First-principles data

1. monoclinic CdAlS2Cl (P2/m, monoclinic): MACE-MPA-0 (machine-learned potential) lowest q = 0 optical phonon frequency ν_opt (minus sign if imaginary) 18.95 cm-1
2. cubic RbCdF3 (Pm-3m, cubic): SevenNet-0 (machine-learned potential) lowest q = 0 optical phonon frequency ν_opt (minus sign if imaginary) 55.99 cm-1
3. rhombohedral Ag2BiPO6 (R3, rhombohedral): MACE-MPA-0 (machine-learned potential) lowest q = 0 optical phonon frequency ν_opt (minus sign if imaginary) 52.24 cm-1
4. zinc blende ZnS (F-43m, cubic), -2% biaxial strain in the (001) plane: DFT-LDA lowest q = 0 optical phonon frequency ν_opt (minus sign if imaginary) 296.5 cm-1, average high-frequency dielectric constant 6.132, n∞ (orientational average) 2.476, birefringence Δn (ne − no) 0.038 [expt.: unstrained ZnS (cubic, F-43m): refractive index = 2.35 (at 633 nm, bulk, mean index); unstrained ZnS (wurtzite, P63mc): size of the birefringence = 0.004 (single crystal, at 1400 nm); unstrained ZnS (zincblende, F-43m): electronic permittivity = 5.07]
5. rhombohedral CdSiN2 (R3m, rhombohedral): GGA-PBE lowest q = 0 optical phonon frequency ν_opt (minus sign if imaginary) 117.5 cm-1
6. hexagonal KLiTe2 (P6_3/mmc, hexagonal): GGA-PBE lowest q = 0 optical phonon frequency ν_opt (minus sign if imaginary) -40.78 cm-1
7. tetragonal HfSnO4 (P-4m2, tetragonal), at 3 GPa: GGA-PBE lowest q = 0 optical phonon frequency ν_opt (minus sign if imaginary) 36.72 cm-1, average high-frequency dielectric constant 5.216, n∞ (orientational average) 2.284
8. tetragonal RbLaZr2O6 (P4/mmm, tetragonal): GGA-PBE lowest q = 0 optical phonon frequency ν_opt (minus sign if imaginary) -87.57 cm-1
9. hexagonal WMoS2Se2 (P-6m2, hexagonal), -1% uniaxial strain along [1-100]: PBE+D3(BJ) lowest q = 0 optical phonon frequency ν_opt (minus sign if imaginary) 29.53 cm-1
10. tetragonal K5Cl4I (P4/mmm, tetragonal): PET-OMAD-S (machine-learned potential) lowest q = 0 optical phonon frequency ν_opt (minus sign if imaginary) 39.12 cm-1
11. NiAs-type PtSb (P6_3/mmc, hexagonal), -2% biaxial strain in the (11-20) plane: PET-OMAD-S (machine-learned potential) lowest q = 0 optical phonon frequency ν_opt (minus sign if imaginary) 40.33 cm-1
12. Y2GeSnO7 (Cm): MACE-MPA-0 (machine-learned potential) lowest q = 0 optical phonon frequency ν_opt (minus sign if imaginary) 80.58 cm-1
13. monoclinic HfPtS4 (P2/m, monoclinic), -2.4% biaxial strain in the (100) plane: SevenNet-0+D3(BJ) (machine-learned potential) lowest q = 0 optical phonon frequency ν_opt (minus sign if imaginary) 41.68 cm-1
14. tetragonal Mn2GaAl2Pb (P4mm, tetragonal): PET-OMat-S (machine-learned potential) lowest q = 0 optical phonon frequency ν_opt (minus sign if imaginary) 77.43 cm-1
15. tetragonal Ti2Ag (I4/mmm, tetragonal), +1.5% uniaxial strain along [110]: PET-OMat-S (machine-learned potential) lowest q = 0 optical phonon frequency ν_opt (minus sign if imaginary) 117.9 cm-1
16. hexagonal HfN (P6_3/mmc, hexagonal): GGA-PBE lowest q = 0 optical phonon frequency ν_opt (minus sign if imaginary) 122.8 cm-1